DFT results

formula & space group & case & functional & quadrupole splitting (Au) [mm/s] & field gradient Vzz (Au) [×10²¹ V/m²] & field gradient's asymmetry (Au) \\
\hline
Ca2Pd4AuGa3 & #115 & Au-197 Moessbauer spectrometry & r2SCAN & -0.31 & -2.88 & 0.00 \\
YAu2Zn4 & #65 & Au-197 Moessbauer spectrometry & r2SCAN & -1.74 & -16.3 & 0.14 \\